With r2SCAN, we obtain for ordered Sr₀.₅Ca₀.₅IrSi in #99 a mean interband ε2 from 800 to 2500 nm of 13.
With r2SCAN+rVV10 shifted to the HSE06 gap, we obtain for (NH4)2Nd2(CO3)(C2O4)3·2H2O in P-1 a refractive index at 589 nm (at 31° from a) of 1.62, a refractive index at 589 nm (at 31° from b) of 1.63 and a refractive index at 589 nm (at 41° from c) of 1.71.